- monoclinic WTa₂C₃ (space group C2/m, monoclinic), -1.2% uniaxial strain along [010]: GGA-PBEsol DOS near E_F (about ±0.4 eV) 0.360 states/eV per atom, uniaxial tensile stress (negative in compression) -5.481 GPa